Calculated properties

Formula & Space group & Case & Functional & Calculated bandgap energy [eV] \\
\hline
Ga2Al4P3Sb3 & P-4m2 & -1.2% biaxial strain in the (001) plane & HSE06 & 1.14 \\
BaNbS3 & Pm-3m & +1.5% biaxial strain in the (001) plane & HSE12s & 0.00 \\